Computed values

| Formula | Space group | Theory | Remark | ΔE<sub>f</sub> [eV per atom] |
|---|---|---|---|---|
| Dy-Co-Ga-Al compound Dy8CoGa2Al | Cmc21, no. 36 | PBE | - | -0.37 |
| VCuAgO<sub>3</sub> | No. 52 | PBE+U | - | -1.38 |
| V2TaNbSe8 | C2/m | PBEsol | doubtful: it includes the strain energy of another functional's geometry | -0.64 |
| PbSiC<sub>2</sub> | No. 156 | PBE | - | 0.86 |
| AlRu<sub>3</sub>HfN<sub>3</sub> | No. 187 | PET-OMAD-S (machine-learned potential) | - | -0.31 |
| Cd<sub>6</sub>S<sub>3</sub>Te<sub>2</sub>Se | No. 157 | PBE | - | -0.55 |
| Al<sub>2</sub>InP<sub>3</sub> | No. 156 | rVV10 | - | 0.12 |
| Sn<sub>2</sub>SiGeTe<sub>8</sub> | No. 44 | PBEsol | - | 0.10 |
| TiSnBa<sub>2</sub>O<sub>6</sub> | No. 25 | LDA | doubtful: it includes the strain energy of another functional's geometry | -3.00 |
| SnAlCu<sub>5</sub>Ag | No. 160 | PBE+D3(BJ) | - | 0.03 |
| VSSe | No. 164 | PBE | doubtful: it includes the strain energy of another functional's geometry | -0.83 |
| SrCa4S5 | R-3m | PBEsol | - | -2.20 |
| Ta<sub>2</sub>WTi | No. 15 | PET-OMAD-S (machine-learned potential) | - | 0.01 |
| Ga<sub>3</sub>InP<sub>2</sub>Sb<sub>2</sub> | No. 160 | SevenNet-0 (machine-learned potential) | - | -0.20 |
| CoCuAl2 | P4/mmm | SevenNet-0 (machine-learned potential) | - | -0.44 |
| Al<sub>2</sub>NiCo | No. 123 | PET-OMat-S (machine-learned potential) | - | -0.62 |